Q: What does rev-vdW-DF2 give for the reaction Ru(CO)3* → Ru(CO)2* + CO* on Ru(10-11) (remark: the barrier may be too low, as DFT didn't follow the whole path; an earlier saddle may be higher)?
A: The length of the breaking Ru-C bond in the transition state is 2.80 angstrom, the abs(ν_imag) at the TS, rigid slab is 74 cm-1, the q_Bader(ads) at the TS is -0.88 e and the ZPE difference between transition state and initial state is 0.00 eV.

Q: What does rev-vdW-DF2 give for the reaction RuCp2* → Ru(Cp)* + (Cp)* on Ru/Si-terminated CsCl-type RuSi(110) (remark: the saddle is mainly another motion than the bond's breaking)?
A: The length of the breaking Ru-C bond in the transition state is 2.31 angstrom, the abs(ν_imag) at the TS, rigid slab is 122 cm-1, the q_Bader(ads) at the TS is 0.10 e and the ZPE difference between transition state and initial state is -0.13 eV.

Task: estimate the rev-vdW-DF2 result for the reaction Ru(C2H5)F4* + H* → RuF4* + C2H6* on Al-terminated RuAl(100) (remark: the saddle is only one stage's, and another may be higher; a much lower path may exist; DFT didn't follow the whole path).
Answer: length of the breaking Ru-C bond in the transition state 2.25 angstrom, TS C···H distance (bond formation) 1.53 angstrom, abs(ν_imag) at the TS, rigid slab 425 cm-1, q_Bader(ads) at the TS -2.49 e and ZPE difference between transition state and initial state 0.04 eV